First-principles data

Formula & Symmetry & Functional & E$_{f}$ [eV/atom] \\
\hline
Ag$_{2}$Ni$_{3}$Sn$_{2}$ & R$\bar{3}$m & LDA & 0.0 \\
Au$_{5}$Sn$_{2}$ & P4/mmm & r²SCAN+SOC & 0.0 \\
Ag$_{2}$CaGa$_{3}$ & P6/mmm & PET-MAD-S 1.6 (machine-learned potential) & -0.3 \\
Li$_{2}$LuS$_{4}$Y & I$\bar{4}$m2 & SCAN & -2.1 \\